First-principles data

(Mg, Sn)-codoped w-GaN with Mg on 16.7% and Sn on 16.7% of cation sites, zero external stress, random alloy modelled by one Ga32Mg8Sn8N48 SQS, no domain walls by r2SCAN (remark: the same calculation in r2SCAN+rVV10 missed its lab check) => d33 4.5 pm/V, d31 -2.1 pm/V, d15 -3.9 pm/V, d33,f (clamped film, along c) 3.26 pm/V
Mg,Nb-codoped polar orthorhombic HfO2 (Pca2₁) with 3.12% Mg and 6.25% Nb on the cation sites, cell and ions relaxed to zero stress, single Hf29Nb2MgO64 SQS cell, single-domain state, 1 along the long axis, 3 along P measured from the fluorite phase by LDA (remark: not checked against measurements) => d33 -2.5 pm/V, d31 -1.8 pm/V, d32 -1.9 pm/V, d15 -1.9 pm/V, d24 7.7 pm/V, d33,f (clamped film, along c) -3.75 pm/V
w-ZnO with 2.08% Zr and 2.08% compensating vacancies on the cation sublattice, zero external stress, random alloy modelled by one Zn46ZrO48 SQS, no domain walls by LDA (remark: the same calculation in r2SCAN+rVV10 missed its lab check) => d33 13.4 pm/V, d31 -6.4 pm/V, d15 -13.2 pm/V, d33,f (clamped film, along c) 6.61 pm/V
polar orthorhombic (Pca21) HfO2 with Al on 3.12% of the cation sites, Y on 3.12% of the cation sites and compensating vacancies on 1.56% of the O sites, stress-free, one quasi-random Hf30AlYO63 cell, single domain, axis 1 the long one and 3 along the polarization as counted from fluorite by r2SCAN (remark: not checked against measurements) => d33 -1.7 pm/V, d31 -5.0 pm/V, d32 -1.4 pm/V, d15 -4.1 pm/V, d24 7.4 pm/V, d33,f (clamped film, along c) -3.36 pm/V
(Sr, Sn)-codoped w-GaN with Sr on 16.7% and Sn on 16.7% of cation sites, zero external stress, random alloy modelled by one Ga32Sr8Sn8N48 SQS, no domain walls by LDA (remark: the same calculation in r2SCAN+rVV10 missed its lab check; the gap is narrow, which makes responses unsure; linear only in small strains; functionals disagree widely) => d33 5.1 pm/V, d33,f (clamped film, along c) 2.73 pm/V
Ho-doped polar orthorhombic Hf0.5Zr0.5O2 (Pca2₁) with Ho on 18.8% of cation sites and charge-compensating vacancies on 4.69% of O sites, cell and ions relaxed to zero stress, single Hf13Zr13Ho6O61 SQS cell, single-domain state, 1 along the long axis, 3 along P measured from the fluorite phase by r2SCAN+rVV10 (remark: not checked against measurements; the polar phase is strongly distorted; a more distorted form of the stress-free polar phase is lower; functionals disagree widely) => d33 -0.4 pm/V, d33,f (clamped film, along c) -0.16 pm/V
Y,Cl-codoped polar orthorhombic Hf0.5Zr0.5O2 (Pca2₁) with Y on 6.25% of cation sites and Cl on 3.12% of anion sites, cell and ions relaxed to zero stress, single Hf15Zr15Y2O62Cl2 SQS cell, single-domain state, 1 along the long axis, 3 along P measured from the fluorite phase by HSE06 (remark: not checked against measurements) => d33 -2.4 pm/V, d31 -5.0 pm/V, d32 -2.4 pm/V, d15 -4.4 pm/V, d24 5.4 pm/V, d33,f (clamped film, along c) -4.29 pm/V
Ga,F-codoped polar orthorhombic Hf0.5Zr0.5O2 (Pca2₁) with Ga on 3.12% of cation sites and F on 1.56% of anion sites, cell and ions relaxed to zero stress, single Zr16Hf15GaO63F SQS cell, single-domain state, 1 along the long axis, 3 along P measured from the fluorite phase by HSE06 (remark: not checked against measurements) => d33 -1.7 pm/V, d31 -5.1 pm/V, d32 -1.8 pm/V, d15 -5.0 pm/V, d24 7.0 pm/V, d33,f (clamped film, along c) -3.46 pm/V
Sr,Nb-codoped polar orthorhombic ZrO2 (Pca2₁) with 6.25% Sr and 12.5% Nb on the cation sites, cell and ions relaxed to zero stress, single Zr26Nb4Sr2O64 SQS cell, single-domain state, 1 along the long axis, 3 along P measured from the fluorite phase by PBEsol (remark: not checked against measurements) => d33 -0.8 pm/V, d31 -4.8 pm/V, d32 -4.5 pm/V, d15 -2.3 pm/V, d24 15.9 pm/V, d33,f (clamped film, along c) -3.64 pm/V
Sc,Cl-codoped polar orthorhombic ZrO2 (Pca2₁) with Sc on 6.25% of cation sites and Cl on 3.12% of anion sites, cell and ions relaxed to zero stress, single Zr30Sc2O62Cl2 SQS cell, single-domain state, 1 along the long axis, 3 along P measured from the fluorite phase by r2SCAN+rVV10 (remark: not checked against measurements) => d33 -3.5 pm/V, d31 -3.0 pm/V, d32 -3.3 pm/V, d15 -3.8 pm/V, d24 8.0 pm/V, d33,f (clamped film, along c) -5.35 pm/V
Ca,Mo-codoped polar orthorhombic HfO2 (Pca2₁) with 3.12% Ca and 3.12% Mo on the cation sites, cell and ions relaxed to zero stress, single Hf30CaMoO64 SQS cell, single-domain state, 1 along the long axis, 3 along P measured from the fluorite phase by r2SCAN (remark: not checked against measurements) => d33 -1.6 pm/V, d31 -6.6 pm/V, d32 -1.8 pm/V, d15 -4.5 pm/V, d24 7.2 pm/V, d33,f (clamped film, along c) -3.72 pm/V
w-ZnO with 12.5% Y and 6.25% compensating vacancies on the cation sublattice, zero external stress, random alloy modelled by one Zn39Y6O48 SQS, no domain walls by LDA (remark: the same calculation in r2SCAN+rVV10 missed its lab check) => d33 13.7 pm/V, d31 -6.0 pm/V, d15 -13.4 pm/V, d33,f (clamped film, along c) 7.97 pm/V